First-principles data

crystal; symmetry; system; functional; E_vac − E_VBM [eV]
MgCdZn2O4; I-42m; (102) surface, ending in O over MgCdZn2O2, from the bulk band edges; DFT-r2SCAN; 5.90
RbInP2O7; P21/c; (001) surface plane, terminated by a half layer of O over O, from the bulk band edges; DFT-r2SCAN; 7.59
Na3NiH5; Cmcm; (110) surface plane, terminated by H over Na, from the bulk band edges; DFT-HSE06; 4.33
CdZn2Te3; Cc; (010) surface plane, terminated by CdZnTe over Te, from the bulk band edges; r2SCAN+rVV10; 5.41